DFT results

1. nitrogen substituting for oxygen together with added hydrogen near the amorphous Al2O3/amorphous InGaZnO4 interface, distance from interface 2 into the amorphous InGaZnO4: 6.6 Å: r²SCAN (remark: one site in one model; includes a wider rearrangement of the stack; an unsure charge correction; the passivant doesn't stay bonded at the defect; not checked against measurements) energy gain on capture of a free H atom (positive if bound) without change of the charge state +5 2.40 eV, energy gain on capture of a free H atom (positive if bound) without change of the charge state +4 3.03 eV, energy gain on capture of a free H atom (positive if bound) without change of the charge state +3 3.12 eV
2. amorphous SiO2 with 4.1 Si-CH3 per nm², O atom (bonded to H, and to Si of the surface) of intact adsorbed OH, coverage 0.69 per nm²: PBEsol ΔSCF on r2SCAN+rVV10 geometries (remark: its lab check passed, but had no case like this; one small patch, and a learned potential made the glass; at best metastable, as a reacted form is lower; a bond of the surface opens) E_B(O 1s) (adsorbate-free surface E_vac = 0, calibrated to one experimental line) 537.36 eV, O 1s chemical shift referenced to the substrate's own O 1s line 0.05 eV
3. 4H-SiC, complex of a sulfur dopant on a carbon site and a germanium dopant on a silicon site, hh configuration (C at an h site, Si at an h site), magnetic moment 0 μB in charge state +2 and 1 μB in charge state +1: r2SCAN + one-dimensional multiphonon theory with HSE06 coupling (remark: the pair isn't bound at some charges; from an extrapolated curve; near or past the s-wave limit, so it only shows fast capture; such values missed their lab check badly, and real capture can be far faster) direct multiphonon-emission cross section for conduction-band electron capture at 300 K, q = +2 3.3e-13 cm²
4. reaction Mo(CH2CHCH2)Cp(CO)2* → Mo(CH2CCH2)Cp(CO)2* + H* on Mo(321) precovered with 1.8 CH2CHCH2 per nm², A = 1.67 nm²: rev-vdW-DF2 (remark: this method missed its lab check on clean surfaces' barriers; the layer rearranges into a higher form than its reference, and a lower one may exist; an adsorbate's ring lies on the surface, and has nearly left its metal; the search may have missed a lower arrangement of the layer) activation energy (E_a) relative to the adsorbed reactant state 1.01 eV
5. pre-reaction complex of the gas-phase ligand exchange GaH2(CH3) + AlH3 → GaH3 + AlH2(CH3), singlet spin state: ωB97X-D3(BJ) distance between the Ga and C atoms whose bond is broken in the reaction 1.96 angstrom, MBO(Ga–C) for the bond broken during the reaction 1.07, distance between the Al and H atoms whose bond is broken in the reaction 1.73 angstrom, MBO(Al–H) for the bond broken during the reaction 0.50, Ga-H bond distance (bond that forms during the reaction) 1.76 angstrom, bond order (Mayer) of the Ga–H bond formed on going from reactants to products 0.44
6. sapphire (Al2O3), carbon dopant on an aluminum site, -1 charge state, 1 × 10²⁰ defects per cm³, at 300 K within the relaxation time approximation, excluding scattering by free carriers: HSE06 (partly with r2SCAN force constants) + T-matrix and Boltzmann transport (remark: the same calculation in r2SCAN missed its lab check on dopants that give free carriers; the defect's scattering is probably a little low) phonon frequency at 50% thermal conductivity accumulation 3.9 THz, phonon mean free path at 50% cumulative thermal conductivity 59 nm
7. elementary step Ru(CH3CH(CH2)CH3)Cl(CO)3* → Ru(CH3C(CH2)CH3)Cl(CO)3* + H* on the mixed Al/Ru termination of RuAl(110): harmonic transition-state theory on r2SCAN+rVV10//rev-vdW-DF2 (remark: the same calculation in rev-vdW-DF2 missed its lab check on barriers; a ligand is bound by another atom than usual; the slab's lower magnetic state isn't used) log10 of the forward rate constant in s⁻¹ at 200 °C 1.3, log10 of the forward rate constant in s⁻¹ at 300 °C 3.3, log10 of the forward rate constant in s⁻¹ at 400 °C 4.7, log10 of the reverse rate coefficient in s⁻¹ per surface site at 300 °C, for unit coverages of the reacting species -3.6
8. clean m-HfO2(-111), surface O atom (bonded to 2 Hf, and to Ta of the adsorbate; 0.1 Å above the adsorbate-free surface's top heavy atom) beside intact adsorbed TaCl5, coverage 0.76 × 10¹⁴ cm⁻²: HSE06 ΔSCF on r2SCAN+rVV10 geometries (remark: its lab check passed, but had no case like this) E_B(O 1s) (adsorbate-free surface E_vac = 0, calibrated to one experimental line) 536.01 eV, O 1s chemical shift referenced to the substrate's own O 1s line 0.52 eV
9. Mn-decorated Σ5 (310)[001] symmetric tilt GB in face-centred cubic Ir, substituted for Ir, areal solute concentration 1.07 atoms/nm²: r2SCAN + Landauer transport (remark: this method missed its lab check on pure metals' clean boundaries; what a magnetic solute adds depends strongly on the functional; may not be converged) increase in resistance-area product over the clean boundary 0 fΩ m², resistance-area product 0.790 fΩ m², average electron reflection coefficient 61.7 %, ballistic Landauer conductance per unit area 0.7820 ×10¹⁵ S/m²
10. rutile TiO2 [P42/mnm], Mg on Ti's site next to a vacancy of O, charge -1, spin 1/2, about C1 symmetry, nucleus: Ti with 6 O at 1.88 to 2.02 Å, 2.93 Å from the atom with the most spin: HSE06 (remark: not checked against measurements) C_Q(⁴⁷Ti) 14.3 MHz, η_Q 0.37
11. hydroxylated monoclinic-phase ZrO2(-111) at 4.5 bridging OH per nm², reaction O-H* + AlEt3 → O-AlEt2* + C2H6 (first ligand exchange), simulation cell of area 1.33 nm²: HSE06-D3(BJ)//r2SCAN+rVV10 (remark: not checked against measurements) ΔE from infinitely separated reactants to infinitely separated products -3.61 eV, reaction energy ΔE from non-interacting reactants to adsorbed products, desorption not included -3.89 eV, energy cost of releasing the product molecule from the surface into the gas phase 0.28 eV
12. wurtzite AlN [P63mc, No. 186], tungsten dopant on an aluminum site, total magnetic moment 3 μB for q = 0 and 4 μB for q = -1: r²SCAN (remark: the spin is unsure; this method missed its lab check) acceptor level (0/-) above E_v 4.03 eV, acceptor level (0/-) below E_c 0.88 eV